With DD-PBE0 on HSE06 geometries, we obtain for interstitial Y in diamond cubic Si (Fd-3m) (charge 0, spin 3/2, about Td symmetry, nucleus: Si with 4 Si at 2.35 Å, 9.73 Å from the atom with the most spin, mean of 12 alike) (remark: the ground state is unsure; probably depends on the cell's size; the isotropic part lacks core polarization) a ²⁹Si Fermi contact term of -3.96 MHz and a ²⁹Si dipolar hyperfine coupling T (A∥ = a_iso + 2T) of -0.05 MHz.